{"formula": "the second transition state in the aqueous cleavage of the Ga-As bond of Ga(OH)2(H2O)-AsH2 (a cluster model of GaAs) by OH⁻", "case": "6 further explicit waters, etchant at 1 mol/L, hydrolysis; at this point: H transfer", "xc": "ωB97M-V/SMD//B3LYP-D4", "IAO charge on the central Ga atom [e]": 1.35, "IAO charge on the leaving As [e]": -0.45}
{"formula": "the second transition state in the aqueous cleavage of the Ga-P bond of Ga(OH)2(H2O)-PH2 (a cluster model of GaP) by OH⁻", "case": "2 further explicit waters, etchant at 1 mol/L, hydrolysis; at this point: H transfer", "xc": "ωB97M-V/SMD//B3LYP-D4", "IAO charge on the central Ga atom [e]": 1.35, "IAO charge on the leaving P [e]": -0.54}